Computed values

Crystal & Theory & Shortest distance across [Å] & Interface dipole [eV] \\
\hline
Cmcm TiSi2(010) on Pbca ZnSb(100) & r2SCAN+rVV10 & 2.51 & -1.22 \\